Computed values

compound & symmetry & case & method & result \\
\hline
monoclinic ordered Mg₀.₂₅Zn₀.₇₅Se₀.₅Te₀.₅ & Cm, monoclinic & - & DFT-PBEsol & calculated bandgap 0.93 eV \\
tetragonal TaTi₂W₂ & I4/mmm, tetragonal & in the TaW₂Mo₂ lattice & LDA (VWN) & calculated bandgap 0.00 eV \\
Zr5Zn & P4/mmm & - & DFT-r2SCAN & lowest optical-branch frequency at the BZ center (negative for an imaginary mode) 72.50 cm-1 \\
hexagonal NTi₃ & P6₃22, hexagonal & - & DFT-PBEsol & B0 169 GPa \\
Mg2Zn4Se5Te & P3m1 & - & DFT-PBEsol & lowest optical-branch frequency at the BZ center (negative for an imaginary mode) 22.87 cm-1 \\
hexagonal CaGaSc & P6₃/mmc, hexagonal & - & PET-OMat-S (machine-learned potential) & lowest optical-branch frequency at the BZ center (negative for an imaginary mode) 73.97 cm-1 \\
hexagonal Ga₅IrTa₃ & P6̄2m, hexagonal & - & DFT-r2SCAN & E_f -0.19 eV atom⁻¹ \\
trigonal NbTaV & P3m1, trigonal & - & DFT-PBEsol & B0 191 GPa \\